Be4IrAl (F-43m)
functional: DFT (PBEsol)
frequency of the lowest Γ-point optical mode (negative values denote imaginary frequencies): 254.1 cm^-1
birefringence (ne − no): 0.000

D019 Fe3Ga (P63/mmc), under biaxial strain of -0.8% in the (10-10) plane
functional: DFT (PBEsol)
frequency of the lowest Γ-point optical mode (negative values denote imaginary frequencies): 137.4 cm^-1